Calculated properties

formula  symmetry  theory  remark  result
ZrN-gated HfO2/SiO2 bilayer (1.8 nm/0.7 nm) containing 2 cap-plane Zr along with 3 O-plane and 4 contact-plane vacancies  -  VASP (PBE)  -  Vth 0.119 V; channel charge density 9.05 10¹²/cm²; effective workfunction 4.32 eV
H|Ge1Si1|H at −2.5% strain with 16.5×10¹² holes per cm²  -  VASP (PBE, rigid bands)  -  Stark shift of the band gap 62 meV
Ca2 Rh1 Si3  P6/mmm  DFT (r2SCAN)  -  density 3.61 g cm⁻³; cohesive energy 4.62 eV atom⁻¹; electronic density of states at the Fermi level N(EF) 0.411 per eV per atom
thallium in copper at −0.5 GPa and 800 °C  -  DFT-PBEsol  positive pressure is hydrostatic tension  solute–vacancy exchange migration energy Em 0.296 eV; solute relaxation volume 11.5 Å3; attempt frequency 2.31 THz